DFT results

half-Heusler copper manganese antimonide; DFT (r2SCAN); states at Fermi level with spin-orbit coupling 0.09 per eV per atom
Al3PtMg2 [P63/mmc]; DFT (r2SCAN); states at Fermi level with spin-orbit coupling 0.27 per eV per atom; cohesive energy with spin-orbit coupling 3.76 eV/atom